First-principles data

- K2CdSn (Cmcm): PBEsol incompressibility 15 GPa
- Co5Pd (P4/mmm), (110) plane strained biaxially by +3%: SCAN electronic density of states near the Fermi level (within about 0.2 eV) 0.687 states/eV per atom, near-EF spin polarization -57.56 %, largest atomic spin magnetic moment 1.967 Bohr magnetons
- Y2BiC2 (I4/mmm): r2SCAN electronic density of states near the Fermi level (within about 0.2 eV) 0.297 states/eV per atom
- CaCdMo2O8 (I-4), same cell size and shape as SrCaMo2O8: LDA (remark: doubtful) directional harmonic mean hole mass ⟨1/mh*⟩⁻¹ 2.498 mₑ